Calculated properties

| formula | system | theory | quadrupole coupling eQVzz/h of ¹⁷O [MHz] | net spin on the atom (in its Voronoi cell) [electrons] |
|---|---|---|---|---|
| monoclinic hafnium(IV) oxide | Al_Hf-W_Hf pair, charge -2, spin 3/2, about C1 symmetry, nucleus: O with 3 Hf at 2.07 to 2.12 Å, 2.8 Å from the atom with the most spin | r²SCAN on HSE06 geometries | 1.83 | 0.051 |